Simulation summary

At the r2SCAN molecular dynamics level, one impact of a neutral 25 eV Ar atom on initially bare monoclinic HfO2(-111), after adding 10.7 HF per nm² (normal impact, aimed 0.1 Å from the top Hf atom, perpendicular distances of the path 1.08 Å to F 1.5 Å above the top and 1.79 Å to F 0.9 Å above the top, slab temperature 0 K, depth zero at the host's highest atom, positive into the slab, negative above) (remark: the total energy wasn't well conserved; one trajectory, not a mean) shows a kinetic energy of the projectile at t = 44 fs of 3.83 eV, a kinetic energy of the projectile at t = 57.5 fs of 4.84 eV, a kinetic energy of the projectile at t = 71 fs of 4.75 eV and a kinetic energy of the projectile at t = 83.6 fs of 4.73 eV.
According to r2SCAN molecular dynamics, one impact of a neutral 50 eV Ar atom on clean Si0.5Ge0.5(100)-p(2×2) surface with buckled dimers (55° from the surface normal, b = 1.65 Å from Ge (at the top) and b = 1.99 Å from Ge (1.5 Å below top), T_slab = 0 K, depth below the uppermost host atom, negative above) (remark: one trajectory, not a mean) has a kinetic energy of the projectile at t = 0.8 fs of 50.00 eV, a kinetic energy of the projectile at t = 5 fs of 49.92 eV, a kinetic energy of the projectile at t = 9.2 fs of 49.45 eV, a kinetic energy of the projectile at t = 13.4 fs of 47.96 eV, a kinetic energy of the projectile at t = 17.8 fs of 45.28 eV and a kinetic energy of the projectile at t = 22.2 fs of 43.32 eV.
At the r2SCAN molecular dynamics level, one impact of a neutral 5 eV H atom on clean Si(100)-p(2×2) asymmetric-dimer surface after addition of 13.5 F/nm² (normal impact, aimed 0.1 Å from the top Si atom, perpendicular distances of the path 1.30 Å to F 0.8 Å above the top and 1.50 Å to F 0.6 Å above the top, slab temperature 0 K, depth zero at the host's highest atom, positive into the slab, negative above) (remark: one trajectory, not a mean) shows a kinetic energy of the projectile at t = 12.7 fs of 4.73 eV, a kinetic energy of the projectile at t = 14.8 fs of 4.60 eV, a kinetic energy of the projectile at t = 16.9 fs of 4.50 eV, a kinetic energy of the projectile at t = 19.1 fs of 4.48 eV, a kinetic energy of the projectile at t = 21.2 fs of 4.48 eV and a kinetic energy of the projectile at t = 23.4 fs of 4.47 eV.
According to r2SCAN molecular dynamics, one impact of a neutral 5 eV H atom on restructured amorphous Si3N4 with fluorine and NH (normal incidence, impact parameter 1.77 Å to H (0.7 Å above the top) and 1.30 Å to N (at the top), slab at 0 K, depths below the host's highest atom, negative above it) (remark: one trajectory, not a mean; a learned potential made the glass) has a kinetic energy of the projectile at t = 0.3 fs of 5.02 eV, a kinetic energy of the projectile at t = 2.3 fs of 5.01 eV, a kinetic energy of the projectile at t = 4.4 fs of 4.94 eV, a kinetic energy of the projectile at t = 6.4 fs of 4.54 eV, a kinetic energy of the projectile at t = 8.7 fs of 3.55 eV and a kinetic energy of the projectile at t = 11.4 fs of 1.83 eV.
At the r2SCAN molecular dynamics level, one impact of a neutral 25 eV Ar atom on amorphous SiO2 functionalized with 2.1 trimethylsilyloxy and 2.1 OH groups per nm² (normal impact, in-plane distance from the aim point 1.65 Å for H (height 1.5 Å) and 0.92 Å for O (depth 1.2 Å), sample at 0 K, depths referenced to the topmost host atom, negative outward) (remark: the total energy wasn't well conserved; one trajectory, not a mean; a learned potential made the glass) shows a kinetic energy of the projectile at t = 1.2 fs of 25.02 eV, a kinetic energy of the projectile at t = 7.1 fs of 24.96 eV, a kinetic energy of the projectile at t = 13 fs of 24.68 eV, a kinetic energy of the projectile at t = 19 fs of 23.97 eV, a kinetic energy of the projectile at t = 25 fs of 23.18 eV and a kinetic energy of the projectile at t = 31.1 fs of 21.96 eV.